First-principles data

* La₆Bi₃PSe₂ (C2/m): r2SCAN+SOC cell volume per atom 32.3 Å³ per atom
* AgAlSe2O8 (C2/m), at 6 GPa: r2SCAN cell volume per atom 11.7 Å³ per atom